First-principles data

Task: estimate the LDA result for Pb2LiCuS2F2 [P-4m2].
Answer: theoretical Eg^dir 1.095 eV

Q: What does OFR2 give for Zr4PdSi4 [C2/m] (remark: doubtful: it includes the strain energy of another functional's geometry)?
A: The formation energy is -0.9 eV atom⁻¹.

Task: estimate the PET-OMat-S (machine-learned potential) result for MgY2Zn2Cd2 [P-1] (P-1-type order, 43% pairs of dissimilar atoms).
Answer: Voigt–Reuss–Hill shear modulus 19.77 GPa, VRH Young's modulus 53.04 GPa, maximum phonon frequency at Γ (simulation cell) 268.8 cm-1, relative energy vs. C2/m ordering 17.95 meV/atom, Poisson's ratio (Voigt–Reuss–Hill average) 0.341 and longitudinal sound velocity vl (polycrystalline) 3.747 km s⁻¹

Q: What does HISS give for CoPt3Ni4 [Imm2] (+2% equibiaxial strain in (100)) (remark: doubtful: the cells may be in different spin or electronic states, so their differences needn't come from the stated change)?
A: The net magnetization is 0.8 μB per atom.

Task: estimate the HSE06 result for Ti3RhCo4Ir4 [P2/m].
Answer: mean density of states in a window of roughly ±0.4 eV centred on EF 0.377 states/eV per atom, spin polarization around the Fermi energy -20.51 % and maximum spin magnetic moment on a single atom 2.210 μ_B

Q: What does PBEsol give for SrMg2P2O8 [R-3]?
A: The formation energy is -2.8 eV atom⁻¹.

Q: What does r²SCAN give for LaCu2Si [Cmcm]?
A: The density is 6.631 g cm⁻³, the mean nearest-neighbour distance is 2.572 angstrom, the a is 3.988 angstrom, the unit cell dimension b is 11.13 angstrom, the unit-cell parameter c is 6.636 angstrom and the La-site bond length averaged over the 17 nearest neighbours is 3.359 angstrom.

Q: What does MACE-MPA-0 (machine-learned potential) give for ScNiLiAl [F-43m]?
A: The average volume per atom is 15 Å3/atom.